DFT results

Crystal	Symmetry	Method	Remark	Magnetic moment [μB/atom]
RuZn6	Fm-3m	r²SCAN	-	0.0
cubic SmYCo$_{4}$	F$\bar{4}$3m	r²SCAN	4f moments left out	0.7
trigonal BiSb$_{2}$Te$_{3}$	P$\bar{3}$m1	r2SCAN+D4	-	0.0
tetragonal Ba$_{3}$LaAu$_{4}$	P4/mmm	r²SCAN	-	0.0
tetragonal La$_{2}$HgC$_{2}$	I4/mmm	GGA-PBEsol	-	0.0
Zr5O2	C2/c	r²SCAN	-	0.0
orthorhombic Sr$_{2}$Si (distrontium silicide)	Pnma	HSE06+D3	-	0.0
hexagonal Sc$_{5}$Ir$_{3}$	P6$_{3}$/mcm	r²SCAN	-	0.0
ScOsGe	P-62m	r²SCAN	-	0.0
orthorhombic Cu$_{3}$TaTe$_{2}$S$_{2}$	Cmm2	r2SCAN+rVV10	-	0.0
La3AlO	Pm-3m	r²SCAN	-	0.0
AgMg2AlSe4	I-42m	HSE	-	0.0
rhombohedral InAsTe$_{3}$	R3m	rev-vdW-DF2	-	0.0
Co5Ni4	I4/mmm	r²SCAN	-	1.3
monoclinic HgNO$_{3}$ (mercurous nitrate)	P2$_{1}$	HSE06+D3	-	0.0
trigonal Mg$_{3}$Nb$_{6}$O$_{11}$	P$\bar{3}$m1	r²SCAN	-	0.0
rhombohedral Be$_{3}$Si$_{9}$B$_{36}$C	R3m	r²SCAN	-	0.0
orthorhombic K$_{2}$CdSiO$_{4}$	Pca2$_{1}$	r²SCAN	-	0.0
half-Heusler ZrIrSb	-	r²SCAN	-	0.0
orthorhombic CaVO$_{3}$	-	r2SCAN+U	-	0.0
orthorhombic Ac$_{2}$Hg$_{5}$	Ibam	r²SCAN	-	0.0
monoclinic Ho$_{3}$Pt$_{7}$Ge$_{4}$	C2/m	r²SCAN	4f moments left out	0.0
cubic BaSrHfZrO$_{6}$	F$\bar{4}$3m	r2SCAN+rVV10	-	0.0
orthorhombic GaPSe$_{2}$S$_{2}$	P222	r2SCAN+rVV10	-	0.0